r2SCAN with HSE06's shift gives melt-quenched amorphous NbTeOx (Nb:Te = 45:55) (remark: a learned potential made the glass) a theoretical optical gap E_opt from Tauc extrapolation of 3.637 eV and a RI at 633 nm of 2.213.
r2SCAN with HSE06's shift predicts that melt-quenched amorphous SnInAlOx (Sn:In:Al = 47:32:21) (remark: a learned potential made the glass) has a theoretical optical gap E_opt from Tauc extrapolation of 2.540 eV and a RI at 633 nm of 2.001.
r2SCAN with HSE06's shift predicts that amorphous Al60Si32B8 oxynitride with 50% N (remark: a learned potential made the glass) has a theoretical optical gap E_opt from Tauc extrapolation of 4.734 eV and a RI at 633 nm of 1.836.
r2SCAN with HSE06's shift gives melt-quenched amorphous Si-Al-O-N (cation ratio Si:Al = 95:5, N/(N+O) = 0.52) (remark: a learned potential made the glass) a theoretical optical gap E_opt from Tauc extrapolation of 5.240 eV and a RI at 633 nm of 1.772.
r2SCAN with HSE06's shift predicts that amorphous Si36Ge28Te36 (remark: a learned potential made the glass; this method failed a lab check: Tauc gap, between like materials) has a theoretical optical gap E_opt from Tauc extrapolation of 0.741 eV.
r2SCAN with HSE06's shift predicts that melt-quenched amorphous SiBaPbTeOx (Si:Ba:Pb:Te = 38:28:22:12) (remark: a learned potential made the glass) has a theoretical optical gap E_opt from Tauc extrapolation of 3.743 eV and a RI at 633 nm of 1.847.
r2SCAN with HSE06's shift gives melt-quenched amorphous ZrTaMgYOx (Zr:Ta:Mg:Y = 44:28:15:13) (remark: a learned potential made the glass) a theoretical optical gap E_opt from Tauc extrapolation of 4.913 eV and a RI at 633 nm of 2.101.
r2SCAN with HSE06's shift gives melt-quenched amorphous Ge–As–Te–Se (21 at.% Ge, 18 at.% As, 47 at.% Te and 14 at.% Se) (remark: a learned potential made the glass; this method failed a lab check: Tauc gap, between like materials) a theoretical optical gap E_opt from Tauc extrapolation of 0.770 eV.